DFT results

We ran DD-PBE0 on F on O's site in amorphous In-Ga-Zn oxide (In:Ga:Zn = 1:3:2) (remark: a learned potential made the glass; not checked against measurements) and found that its standard deviation over sites of the Fermi level, counted upwards from the conduction band minimum, at which the ion takes two electrons and parts into a neutral O vacancy and a distant ion (charge +1) is 0.19 eV.
When Cl_O in amorphous In-Ga-Zn-O (In:Ga:Zn = 1:1:4) is calculated with HSE06 hybrid DFT (remark: a learned potential made the glass; not checked against measurements; the sites that gave a value needn't be typical), the standard deviation over sites of the Fermi level, counted upwards from the conduction band minimum, at which the ion takes two electrons and parts into a neutral O vacancy and a distant ion (charge +1) is 0.19 eV.
We ran DD-PBE0 on one Cl atom replacing one O atom in amorphous In-Ga oxide (In:Ga atomic ratio 1:1) (remark: a learned potential made the glass; not checked against measurements; the sites that gave a value needn't be typical) and found that its standard deviation over sites of the Fermi level, counted upwards from the conduction band minimum, at which the ion takes two electrons and parts into a neutral O vacancy and a distant ion (charge +1) is 0.39 eV.
We ran HSE06 hybrid DFT on F_O in amorphous In-Ga-Zn-O (In:Ga:Zn = 2:1:3) (remark: a learned potential made the glass; not checked against measurements; some of the neutral vacancies are shallow in r2SCAN, and may ionise in a larger cell) and found that its standard deviation over sites of the Fermi level, counted upwards from the conduction band minimum, at which the ion takes two electrons and parts into a neutral O vacancy and a distant ion (charge +1) is 0.30 eV.
When Cl on O's site in amorphous InGaZnO4 of low density (5.24 g/cm³) is calculated with r2SCAN meta-GGA (remark: a learned potential made the glass; not checked against measurements), the standard deviation over sites of the Fermi level, counted upwards from the conduction band minimum, at which the ion takes two electrons and parts into a neutral O vacancy and a distant ion (charge +1) is 0.17 eV.